Within HSE06, a 2D form of CdCl$_2$ (bilayer, one layer rotated by 180°, Cl directly above Cl) is found to have a calculated electronic band gap of 5.23 eV.
LaTaO$_4$ in No. 15 was studied in HSE06@PBE, where its calculated electronic band gap equals 5.94 eV.
Mg$_3$Zn$_3$S$_4$Se$_2$ in No. 146 (1/1 superlattice) was studied in PBE0@PBE, where its calculated electronic band gap equals 3.97 eV.
Within r²SCAN, SnPbSTe in No. 6 (4/4 superlattice) (remark: doubtful: the gap is so narrow that the bands may be crossed or inverted) is found to have a calculated electronic band gap of 0.08 eV.